Computed values

formula  case  functional  remark  mean bond length of H2O bound to 1 cation (at the polarization's positive face) [Å]  mean Bader charge of H2O bound to 1 cation (at the polarization's positive face) [e]
a free-standing (101) film of 8 cation layers cut from polar orthorhombic (Pca21) HfO2  polar axis c, with 3 HCl taken up on each face per 36 Å² cell  r²SCAN+rVV10  not checked against measurements; it may have no barrier to the lower form; only metastable  2.16  0.05